First-principles data

Boltzmann equation in r²SCAN gives LiBe2AlSe4 (space group I-4) (temperature: 300) a r2SCAN BTE lattice thermal conductivity at 300 K, averaged over x, y and z of 24.52 W m-1 K-1, a minimum over directions of the r2SCAN lattice thermal conductivity (LTC) at 300 K of 23.4 W m-1 K-1, a highest-to-lowest directional ratio of lattice thermal conductivity κl at 300 K obtained by solving the BTE with r2SCAN force constants of 1.07, a mean relative phonon linewidth at 300 K (BTE, r2SCAN) of 0.59 % and a relative coherence contribution to the lattice thermal conductivity at 300 K (BTE, r2SCAN) of 0.31 %.
r²SCAN+rVV10 predicts that KPOF5 (space group P-1) has a cell volume per atom of 13 Å³ per atom.
r²SCAN+rVV10 predicts that ScSnS₃ (space group R3, rhombohedral) has a total magnetic moment per atom of 0.0 μB/atom.
r²SCAN predicts that Ti₃WIr₄ (space group I4/mmm, tetragonal) has a theoretical density of 15.29 g cm⁻³, an energy relative to competing phases of 109 meV per atom, a cohesive energy Ec of 7.02 eV per atom and a DOS at EF of 0.86 per eV per atom.
r²SCAN+rVV10 gives defect chalcopyrite magnesium gallium selenide a theoretical density of 4.53 g cm⁻³, an energy relative to competing phases of -8 meV per atom and a cohesive energy Ec of 3.59 eV per atom.
r²SCAN gives Zr₁₀Ni₁₀Cu₃Sn₄Bi₉ (space group R3, rhombohedral) a total magnetic moment per atom of 0.0 μB/atom.
HSE06 predicts that La₄Al₂O₉ (space group P2₁/c, monoclinic) has a calculated bandgap energy of 5.8 eV.
r²SCAN+rVV10 predicts that the ordered Cs₂Te₁.₅S₁.₅(100) surface (space group P2₁, monoclinic) has an E_surf of 0.2 J/m^2.
r²SCAN gives Cu₃Zn₂AsO₆ (space group R3̄c, rhombohedral) a cell volume per atom of 11 Å³ per atom.
r²SCAN gives Th₆AsS₄ (space group C2/m, monoclinic) a minimum plasma frequency over polarization directions of 2.27 eV, a ratio of the two largest principal plasma energies (smaller/larger) of 0.69, a total solar absorptance of a smooth, flat surface of 36 %, a light transmittance τv of a layer of thickness 10 nm under daylight illumination of 45 %, a −ε′/ε″ (633 nm) of 1.00 and a reflectance at 633 nm of 68 %.
r²SCAN gives the Tm₃O₄F(111) surface (space group C2/c, monoclinic) an E_surf of 0.9 J/m^2.
r²SCAN gives GeCl₃ (space group R3̄c, rhombohedral) a cell volume per atom of 24 Å³ per atom.
r²SCAN gives Ni₂GaO₄ (space group Fd3̄m, cubic) a maximum local magnetic moment of 1.33 μ_B, a spontaneous magnetization of 0.51 T, an abs((N_↑ − N_↓)/(N_↑ + N_↓)) at EF of 100 % and a min(E_non-FM) − EFM of 8 meV per magnetic atom.
linear response in r²SCAN gives La4As3 (space group I4/mmm) a λep of 0.51.
r²SCAN+U gives Bi₂MnTiO₆ (space group P1, triclinic) a cell volume per atom of 15 Å³ per atom.
r²SCAN gives the Be₂Mn₂Al₃Ir₅Se₁₆(001) surface (space group P2/m, monoclinic) (remark: may be polar) an E_surf of 0.8 J/m^2.
r²SCAN predicts that VMoO₅F (space group Pc, monoclinic) has a calculated minimum vertical gap between the valence and conduction bands of 1.91 eV.
AMSET (r²SCAN's bands fitted to HSE06's, with spin-orbit coupling) predicts that GaAlO₃ (space group R3̄, rhombohedral) (temperature: 300, bands: hse06, carriers: electrons, doping: 19) has an AMSET-predicted Seebeck coefficient α at 300 K for 10¹⁹ cm⁻³ electron doping of -138 μV/K, an n-type PF_max at 300 K calculated with AMSET of 4.5 μW/(cm K²), a maximum n-type power factor along the best axis at 300 K (AMSET) of 4.6 μW/(cm K²), a ratio of the maximum n-type power factor along the best axis to the worst-axis power factor at the same carrier concentration (AMSET, 300 K) of 1.0 and a ZT at optimal n-type doping (T = 300 K, assumed κL) of 0.13.
r²SCAN gives BaZn3S4 (space group I-42m) a total magnetic moment per atom of 0.0 μB/atom.
HSEsol predicts that LaAlN₂ (space group P2₁/c, monoclinic) (remark: without LO-TO splitting) has a top zone-centre optical mode of 833 1/cm.
r²SCANh gives SrZn₂N₂ (space group P3̄m1, trigonal) a cell volume per atom of 13 Å³ per atom.
r²SCAN predicts that the Sc₃CoGa₂Al₉(114) surface (space group P4/mmm, tetragonal) (NM calculation) has an E_surf of 1.4 J/m^2.
r²SCAN predicts that LiCa3Ni8O16 (space group P1) has a maximum local magnetic moment of 1.25 μ_B, a spontaneous magnetization of 0.31 T, an abs((N_↑ − N_↓)/(N_↑ + N_↓)) at EF of 100 % and a min(E_non-FM) − EFM of 8 meV per magnetic atom.
r²SCAN gives YMgSi (space group P6₃/mmc, hexagonal) a formation energy per atom of -0.5 eV per atom.
r²SCAN+rVV10 predicts that BeGa₂Se₄ (space group I4̄, tetragonal) has a total magnetic moment per atom of 0.0 μB/atom.
a learned potential, on a structure that the potential relaxed and DFT didn't gives Re₅Si₃ (space group I4/mcm, tetragonal) a volume of the MLFF-optimized structure without DFT optimization of 13.50 Å³ per atom, a MLIP formation energy (MLIP-relaxed structure, no DFT relaxation) of -0.058 eV per atom and a machine-learned force field energy above the hull of competing phases (MLFF-optimised geometry, not optimised by DFT) of 191 meV per atom. In experiments on it, the formation enthalpy is -157.3 kJ/mol (tetragonal, 298 K, uncertainty 62.8 kJ/mol).
r²SCAN+U gives NbMoO4 (space group P-421m) a modulus of rigidity of 87 GPa and a Young's modulus E of 232 GPa.
AMSET, without screening, in r²SCAN with spin-orbit coupling predicts that Bi₆TeO₁₂ (space group R3̄, rhombohedral) (temperature: 900, carriers: electrons, doping: 19) has an AMSET electron drift mobility at T = 900 K of 1 cm2/V·s, an AMSET-predicted Seebeck coefficient α at 900 K for 10¹⁹ cm⁻³ electron doping of -497 μV/K and an n-type PF_max at 900 K calculated with AMSET of 2.4 μW/(cm K²).
HSE06 gives IrPtP₃S (space group P2₁, monoclinic) a calculated bandgap energy of 1.6 eV.
r²SCAN predicts that CePd₆O₈ (space group Pm3̄, cubic) has a cell volume per atom of 13 Å³ per atom.
r²SCAN+rVV10 with independent particles and G0W0's gap predicts that PbZrO3 (space group R3c) (gap: G0W0, wavelength: 589, thickness: 500) has a spread of the absorption onset energy E_onset between polarisations of 0.00 eV, an abs. coeff. (589 nm) of 0.00 per μm, a maximum theoretical power conversion efficiency (PCE) of a solar absorber layer 500 nm thick of 0.0 %, a high-frequency dielectric constant ε∞ in the independent-particle approximation of 5.18 and a constringence of 26.5. In experiments on PbZrO3 (Pbam), the electronic permittivity is 4.8.
HSE06 gives RaCu₂O₄ (space group Cmmm, orthorhombic) a cell volume per atom of 17 Å³ per atom.